formula, case, theory, remark, E − E(AbbA BccB) [meV per unit cell], vertical separation between the closest atomic planes of neighboring layers [Å]
parallel bilayer of GaSe-type GaTe in AbbA AbbA stacking, "stacking order: bottom → top, anions: uppercase", LDA, not checked against measurements, 80.95, 4.182
a bilayer of GaSe-type Ga2SeTe (Te-Ga-Ga-Se from the bottom) on GaSe-type Ga2SeTe (Se-Ga-Ga-Te from the bottom) in AbbA AbbA stacking, "sites lettered from the bottom, anions in capitals", optB86b-vdW, not checked against measurements; sensitive to the choice of valence shells, 81.36, 4.177